Simulation summary

bare (110) face of tungsten, tetrakis(dimethylamido)molybdenum adsorbed on a full inhibitor layer of aniline (bound by aniline → C6H6N* + ½ H2; 2.7 per nm²), less one molecule per cell,, A = 1.48 nm², P = 10 Pa / transition-state theory on optB88-vdW//r2SCAN+rVV10 (remark: not checked against measurements; its electronic state is in doubt; with estimated vibrations) / log10(θ) at adsorption-desorption equilibrium for the intact molecule, 250 °C, reactions ignored -5.3
bare Cu(111), bis(ethylcyclopentadienyl)ruthenium adsorbed on a full inhibitor layer of butyl(dimethylamino)dimethylsilane (bound by SiMe2(nBu)(NMe2) → SiC8H20N* + ½ H2; 1.3 per nm²), less one molecule per cell,, 1.48 nm² cell, gas at 10 Pa / transition-state theory on rev-vdW-DF2//r2SCAN+rVV10 (remark: not checked against measurements; with estimated vibrations) / log10(θ) at adsorption-desorption equilibrium for the intact molecule, 250 °C, reactions ignored -6.1
non-crystalline SiO2 with 4.1 surface OH groups per square nanometer, MoCl5 adsorbed on a full inhibitor layer of benzoic acid (bound by PhCOOH + OH* → C7H5O2* + H2O; 3.4 per nm²), less one molecule per cell,, A = 1.45 nm², P = 10 Pa / transition-state theory on HSE06-D3(BJ)//r2SCAN+rVV10 (remark: not checked against measurements; one patch of a glass that a learned potential made; the slab has a lower form; with estimated vibrations) / log10(θ) at adsorption-desorption equilibrium for the intact molecule, 400 °C, reactions ignored -3.9
bare cubic TaN(100), distorted, HfCl4 adsorbed on a full inhibitor layer of bis(dimethylamino)dimethylsilane (bound by SiMe2(NMe2)2 → SiC4H12N* + C2H6N*; 1.3 per nm²), 1.54 nm² cell, gas at 10 Pa / transition-state theory on r2SCAN+rVV10 (remark: not checked against measurements; its electronic state is in doubt; the ideal slab's distortion is peculiar to this cell; with estimated vibrations) / log10(θ) at adsorption-desorption equilibrium for the intact molecule, 250 °C, reactions ignored 0.0
a-Al2O3/O-Ru(EtCp)* with 7.2 OH nm⁻², formed via O-H* + Ru(EtCp)(NC4H4) → O-Ru(EtCp)* + pyrrole, H2 adsorbed, A = 1.11 nm², P = 10 Pa / transition-state theory on r2SCAN+rVV10 (remark: not checked against measurements; one patch of a glass that a learned potential made; the precursor's own reaction is doubtful; the reference surface relaxed to a lower form; the slab has a lower form) / log10(θ) at adsorption-desorption equilibrium for the intact molecule, 250 °C, reactions ignored -8.3
bare TiN(100) slab, Mo(CO)6 adsorbed on a full inhibitor layer of N,N-dimethylaniline (bound by PhNMe2 → C8H10N* + ½ H2; 2.2 per nm²), A = 1.78 nm², P = 10 Pa / transition-state theory on optB88-vdW//r2SCAN+rVV10 (remark: not checked against measurements; with estimated vibrations) / log10(θ) at adsorption-desorption equilibrium for the intact molecule, 250 °C, reactions ignored -7.6
bare Ru(0001), tricarbonyl(trimethylenemethane)ruthenium adsorbed on a full inhibitor layer of (tert-butyl)(dimethylamino)dimethylsilane (bound by SiMe2(tBu)(NMe2) → SiC8H20N* + ½ H2; 1.9 per nm²), 1.57 nm² cell, gas at 10 Pa / transition-state theory on rev-vdW-DF2//r2SCAN+rVV10 (remark: not checked against measurements; it binds more strongly between the inhibitors; with estimated vibrations) / log10(θ) at adsorption-desorption equilibrium for the intact molecule, 250 °C, reactions ignored -9.3
aminated m-HfO2(001) slab carrying bridge-bonded NH2 (3.8 nm⁻²) and bridge-bonded OH (3.8 nm⁻²), RuO4 adsorbed, A = 1.06 nm², P = 10 Pa / transition-state theory on r2SCAN+rVV10 (remark: not checked against measurements; includes a rearrangement of the surface; the slab has a lower form) / log10(θ) at adsorption-desorption equilibrium for the intact molecule, 250 °C, reactions ignored -4.9
bare Rh(111), tricarbonyl(trimethylenemethane)ruthenium adsorbed, 0.99 nm² cell, gas at 10 Pa / transition-state theory on optB88-vdW//r2SCAN+rVV10 (remark: not checked against measurements; its electronic state is in doubt; r2SCAN+rVV10's magnetism here may be an artefact) / log10(θ) at adsorption-desorption equilibrium for the intact molecule, 250 °C, reactions ignored 0.0
Cl/Si0.5Ge0.5(100)-(2×1) (two Cl per dimer, one on each atom), SiH3Cl adsorbed, A = 1.22 nm², P = 10 Pa / transition-state theory on optB88-vdW//r2SCAN+rVV10 (remark: not checked against measurements; one random arrangement of the alloy) / log10(θ) at adsorption-desorption equilibrium for the intact molecule, 250 °C, reactions ignored -8.7